Computed values

* monoclinic indium gallium zinc oxide InGaZnO4 (space group P2/m, no. 10), Hg_Ga, no cation disorder, lowest-energy defect geometry at each charge: HSE06 hybrid DFT (remark: not checked against measurements) charge-state -1 relaxation volume, Fermi level pinned to the valence band edge 12.8 Å^3, charge-state -1 relaxation volume, Fermi level pinned to the conduction band edge 9.1 Å^3, ∂E^f/∂ε_biax, (001) plane, tensile ε > 0, q = -1, E_F = VBM -149 meV/%, formation energy change per unit tensile strain under [100] uniaxial stress, q = -1, E_F at the valence band maximum -22 meV/%
* gaseous In(NCO)3⁺, doublet, cation of: tris(isocyanato)indium: ωB97X-D3(BJ) zero-point vibrational energy 1.038 eV